orthorhombic MgZrAgIn (space group #47); r²SCAN; magnesium electric field gradient (Vzz): 1.59 ×10²¹ V/m²; asymmetry parameter η of the Mg EFG tensor: 0.15; absolute value of eQV_zz/h at the magnesium nucleus: 7.65 MHz; maximum magnesium nuclear quadrupole resonance (NQR) frequency: 2.28 MHz; zirconium electric field gradient (Vzz): -3.88 ×10²¹ V/m²; asymmetry parameter η of the Zr EFG tensor: 0.99
monoclinic C₁₄H₂₀O₅ (space group #4); r2SCAN + spin-orbit coupling; spin splitting of the valence band: 1 meV; CB spin splitting: 0.00 meV
rhombohedral Eu₆SeO₁₂ (space group #148); r²SCAN; electron band mass: 6.70 m_0
tetragonal MnAl₃ (space group #139); r²SCAN; imaginary dielectric function ε2 (interband only) at 3 eV: 20; imaginary dielectric function ε2 (interband only) at 5 eV: 11